DFT results

crystal, space group, case, theory, average volume per atom [A^3/atom]
Cu2ZnGeTe4, I-4, -0.8% biaxial strain in the (001) plane, LDA, 26.1